First-principles data

[r2SCAN+rVV10] α-cristobalite SiO2(101) with a single-silanol density of 4.9 nm⁻², band of the antisymmetric C-H stretch of CH2 bonded to C and O (the lower in wavenumber of 2 such; one mode per cell) at the reacting site after the step O-HfCl3* + glycol → O-HfCl2(OCH2CH2OH)* + HCl (earlier: HfCl4 binds at O-H and loses Cl as HCl), 1.6 nm² cell (remark: not checked against measurements; the product may have lower forms): infrared intensity (per cell, field normal to the surface) = 7.3 km/mol